First-principles data

| crystal | case | method | remark | E_t − E_v (0/-1), Si [eV] |
|---|---|---|---|---|
| an N dangling bond (backed by two Si) near the interface of nitrided SiO2 on Si(110) | 0.2 Å into the Si from interface 2 | hybrid DFT (HSE06) | one site in one model; one charge is only metastable; the defect moves or rebonds away from this site; this method failed its lab check | 1.39 |